Simulation summary

- Zr(PO4)F (C2/c), Nb on Zr's site: r2SCAN with HSE06 band edges transition level above valence band (+1/0) 3.75 eV, transition level below conduction band (+1/0) 2.38 eV, transition level above valence band (0/-1) 4.95 eV, transition level below conduction band (0/-1) 1.18 eV
- Sn4Zn3AuSr2 (P-4m2): r2SCAN meta-GGA quadrupole coupling size (Au) 123 MHz, highest NQR line (Au) 61.3 MHz
- Eu4KF10 (I4/m): r2SCAN+U Curie temperature 8.9 K, mean field temperature 12 K, Curie Weiss temperature 12 K, magnon bandwidth 1.3 meV, spin wave stiffness 2.7 meV Å², exchange stiffness 0.12 pJ/m
- Na2SiO3 (Cmc21): r2SCAN meta-GGA largest Pockels coefficient 0.36 pm/V
- SnAuAsTe3 (P2_1/m), 197Au Mössbauer spectrum: r2SCAN+rVV10 quadrupole splitting (Au) -1.39 mm/s, field gradient Vzz (Au) -12.6 ×10²¹ V/m², field gradient's asymmetry (Au) 0.52
- RhZr3 (P4/mmm): r2SCAN meta-GGA electrons outside the atoms per formula unit 0.11
- CrCu2O4 (Fd-3m): HSE06 hybrid DFT theoretical band gap 1.13 eV
- Ag3Ca3Sb2As (P-62m): r2SCAN meta-GGA field gradient's asymmetry (Ag) 0.07
- Ni3B (Cmcm): r2SCAN meta-GGA lowest plasmon 19.76 eV
- WO(P2O7) (C2/m), Mo on W's site, in the growth that favours it most: r2SCAN+rVV10 with HSE06 band edges (remark: further charges may be stable) formation energy with Fermi level at valence band top (charge 0) 0.05 eV, formation energy with Fermi level at valence band top (charge -1) 3.11 eV
- Fe2Zr3Hf2 (C2/m): r2SCAN meta-GGA mean spins by Hirshfeld partitioning (Fe) 1.23 μB
- Pm-3m TlBr(100) on P-43m Cu3TaS4(100): r2SCAN+rVV10 work of separation 0.35 J/m², interface dipole -1.72 eV
- TiN(001) on TiSi2(001) (C54 structure): r2SCAN+rVV10 contact angle 65 degrees
- CeSnOS2 (P4/nmm): r2SCAN meta-GGA permittivity at 633 nm (ε1) 7.6, permittivity at 633 nm (ε2) 2.5
- CdSbP (C2): r2SCAN+rVV10 rms displacement at 298 K (Cd, a) 0.110 Å, rms displacement at 298 K (Cd, b) 0.143 Å, rms displacement at 298 K (Cd, c) 0.140 Å, rms displacement at 298 K (Sb, a) 0.101 Å, rms displacement at 298 K (Sb, b) 0.106 Å, rms displacement at 298 K (Sb, c) 0.097 Å
- SnFe2Mn4Si (P-4m2): r2SCAN with spin–orbit coupling magnetic anisotropy constant 0.39 MJ/m³, magnetic anisotropy energy 0.045 meV per magnetic atom
- AuRb4OI (Cmcm), 197Au Mössbauer spectrum: r2SCAN+rVV10 quadrupole splitting (Au) -0.12 mm/s, field gradient Vzz (Au) -1.05 ×10²¹ V/m², field gradient's asymmetry (Au) 0.87
- CrTiB4 (P6/mmm): r2SCAN with spin–orbit coupling magnetic anisotropy constant -0.0010 MJ/m³, magnetic anisotropy energy -0.0003 meV per magnetic atom
- Co4ZrSc3 (P4/mmm): r2SCAN with spin–orbit coupling orbital moments (spins along c, Zr) -0.012 μB, orbital moments (spins along a, Zr) -0.011 μB
- AlAuS2 (C2/c), 197Au Mössbauer spectrum: r2SCAN+rVV10 quadrupole splitting (Au) -4.87 mm/s, field gradient Vzz (Au) -45.9 ×10²¹ V/m², field gradient's asymmetry (Au) 0.11
- HgBa2Li3Sb4 (P-4m2): r2SCAN+rVV10 field gradient Vzz (Hg) -0.31 ×10²¹ V/m², field gradient's asymmetry (Hg) 0.00
- AlYO3 perovskite, N dopant on an O site (N_O), site 8d at 0.21 0.54 0.71, in the growth that favours it most: r2SCAN with HSE06 band edges (remark: further charges may be stable) formation energy with Fermi level at valence band top (charge +2) -0.33 eV, formation energy with Fermi level at valence band top (charge +1) 1.04 eV
- RhFe2Ba3O9 (P-3m1): r2SCAN meta-GGA Neel temperature 462 K, magnon bandwidth 104 meV, fastest magnon speed 19 km/s
- SnZnLa (P6_3/mmc), negative charge carriers (e⁻): r2SCAN with spin–orbit coupling (remark: The undoped crystal's own electrons and holes change the coefficient by 10 μV/K or more up to 10²¹ per cm³ at 300 K, up to 10²¹ at 600 K and up to 10²¹ at 900 K, and the second set's often at heavier doping and lower temperature too. Those values hang on the overlap, and on giving electrons and holes the same relaxation time. r2SCAN can close a real gap. HSE06 gives these bands no gap) Seebeck coefficient at 300 K (doping 1e+21 per cm³) -19 μV/K
- Zn3CuIr (C2/m), 193Ir Mössbauer spectrum: r2SCAN meta-GGA quadrupole splitting (Ir) -0.35 mm/s, field gradient Vzz (Ir) -2.15 ×10²¹ V/m², field gradient's asymmetry (Ir) 0.62
- amorphous Si2N2O, C on N's site, mean over sites, Fermi level at the valence band's top, against graphite and N2 molecules: r2SCAN meta-GGA (remark: the same calculation in HSE06 failed its lab check in oxides; a learned potential made the glass; a lower structure may be missing) formation energy (charge +2) 4.22 eV, formation energy (charge +1) 3.42 eV, formation energy (charge 0) 3.40 eV, formation energy (charge -1) 4.95 eV
- HfTiO4 (P-1), Ce on Hf's site, in the growth that favours it most: r2SCAN with HSE06 band edges (remark: further charges may be stable) formation energy with Fermi level in mid gap 0.52 eV
- CoO2F2 (P2/c): r2SCAN+U+rVV10 field gradient's asymmetry (Co) 0.02
- MgCaTe2 (R-3m), negative charge carriers (e⁻): HSE06 with spin–orbit coupling Seebeck coefficient at 300 K (doping 1e+18 per cm³) -452 μV/K, Seebeck coefficient at 300 K (doping 1e+19 per cm³) -259 μV/K, Seebeck coefficient at 300 K (doping 1e+20 per cm³) -104 μV/K, Seebeck coefficient at 300 K (doping 1e+21 per cm³) -47 μV/K
- kagome FeSn (P6/mmm): r2SCAN with spin–orbit coupling orbital moments (spins along c, Fe) 0.070 μB, orbital moments (spins along a, Fe) 0.069 μB
- SrGeS2 (Pmc2_1): r2SCAN meta-GGA rms displacement at 298 K (S, a) 0.103 Å, rms displacement at 298 K (S, b) 0.108 Å, rms displacement at 298 K (S, c) 0.099 Å
- Ir2Rh9Co (P4/mmm): r2SCAN with spin–orbit coupling orbital moments (spins along c, Ir) 0.022 μB, orbital moments (spins along a, Ir) 0.036 μB